According to PBE0, a nitrogen-on-oxygen substitution (site 3 of 4) in La₃FeO₆ [Cmc2₁, no. 36] (8.33% N) has a calculated highest occupied to lowest unoccupied eigenvalue gap of 2.735 eV, a total magnetization of the cell of 9 Bohr magnetons and a maximum site-projected spin moment of 3.588 Bohr magnetons.